| Crystal | System | Functional | Remark | Minimum bond distance r_min(Al–N) [Å] | Al-N bond length (max) [Å] | r(Al_surf–C_ads) [Å] |
|---|---|---|---|---|---|---|
| bare, unpassivated (10-10) AlN | surface Al atom (bonded to 3 N, and to C of the adsorbate; 0.1 Å above the adsorbate-free surface's top heavy atom) beside reacted AlMe2(OiPr) (split into C4H10AlO (on Al and N) and CH3 (on Al)), surface coverage 0.59 nm⁻² | r²SCAN+rVV10 | other products may be lower | 1.90 | 1.92 | 1.98 |